DFT results

Task: estimate the r²SCAN result for the (001) face of In4ZnHg3Cs4Te12 [C2/c, monoclinic].
Answer: specific surface energy 0.15 J/m²

Task: estimate the r²SCAN result for the (023) face of NiTi2O5 (nickel titanium oxide) [Cmcm, orthorhombic].
Answer: specific surface energy 0.87 J/m²